First-principles data

alpha-aluminum(III) oxide, O self-interstitial, charge state +1, C1 symmetry
functional: RPBE at r2SCAN's lattice
bond length O-O (at the defect): 1.381 Å